First-principles data

ωB97M-V without VV10//ωB97X-D3(BJ) predicts that gaseous Ta(NMe2)3 (name: tris(dimethylamido)tantalum) (remark: not checked against measurements) has an isotropic static electronic polarizability of 25.3 Å³.

ωB97M-V without VV10//ωB97X-D3(BJ) predicts that gaseous AsFBr (name: bromofluoroarsenic) (remark: not checked against measurements) has an isotropic static electronic polarizability of 7.89 Å³.

ωB97M-V without VV10//ωB97X-D3(BJ) predicts that gaseous MoHCl2 (name: dichlorohydridomolybdenum) (remark: not checked against measurements) has an isotropic static electronic polarizability of 10.8 Å³.

ωB97M-V without VV10//ωB97X-D3(BJ) predicts that gaseous RhMeCl (name: chloro(methyl)rhodium) (remark: not checked against measurements) has an isotropic static electronic polarizability of 9.73 Å³.